DFT results

We ran LAK ΔSCF on r2SCAN geometries on an In atom (neighbours O at 2.12, 2.15, 2.16 and 2.25 Å; H at 1.86 Å; nearest metal Zn at 2.97 Å; 1.86 Å from the defect) at an O vacancy holding one H (charge +1; as H on metal; the missing O was bonded to 2 In and 1 Zn; nearest metals In at 2.0 Å, In at 2.1 Å, Zn at 2.2 Å, Zn at 3.1 Å and Ga at 3.2 Å) in amorphous InGaZnO4 of low density (5.24 g/cm³) (remark: not checked against measurements; a learned potential made the glass; without the cell's charged background, about 0.2 eV higher per unit of positive charge) and found that its indium 3d core-level binding energy minus its mean value in the film without defects is 0.46 eV.